First-principles data

formula	symmetry	case	method	substitution energy E_sub [eV]
CaC2-type yttrium dicarbide	-	Na dopant on an Y site, 1 in 8	r2SCAN+D3(BJ)	2.79
tetragonal Al2PSb	I-42d, no. 122	Sn dopant on a Sb site, 1 in 16	GGA-PBEsol	1.43